AuIn2GaO5 (P-6m2)
functional: r2SCAN meta-GGA
net magnetic moment μ: 0.00 μB per atom